DFT results

At the r²SCAN level, zincblende yttrium(III) nitride shows a net magnetic moment μ of 0.00 μ_B/atom.